Simulation summary

Compound & Symmetry & System & Theory & Average volume per atom [Å³ per atom] \\
\hline
orthorhombic Co$_{3}$Fe$_{5}$NiPt & Amm2, no. 38 & biaxially strained by -1% in the (001) plane & PBEsol & 11.3 \\